Calculated properties

We ran r2SCAN+rVV10 on CuRhRaH$_6$ (space group P6$_3$/m, hexagonal) and found that its average volume per atom is 11.2 Å³/atom.
We ran r2SCAN+rVV10 on Au2SnO4 (space group P21) and found that its average volume per atom is 14.3 Å³/atom.
We ran DFT (r2SCAN) on B3O3N (space group Pmc21) and found that its average volume per atom is 6.7 Å³/atom.
We ran r2SCAN+rVV10 on AgYTeS (space group P3m1, trigonal) and found that its average volume per atom is 27.3 Å³/atom.
We ran DFT (r2SCAN) on Ca2Ga(CN2)2N (space group P21/m) and found that its average volume per atom is 13.9 Å³/atom.
We ran r2SCAN+rVV10 on CuAg$_2$PO$_4$ (space group P$\bar{1}$, triclinic) and found that its average volume per atom is 12.5 Å³/atom.
When Au$_2$SbSe$_3$ (space group P$\bar{1}$, triclinic) (spin polarisation off) is calculated with r2SCAN+rVV10, the average volume per atom is 26.4 Å³/atom.
When In$_2$TeSe (space group Cm, monoclinic) is calculated with r2SCAN+rVV10, the average volume per atom is 32.7 Å³/atom.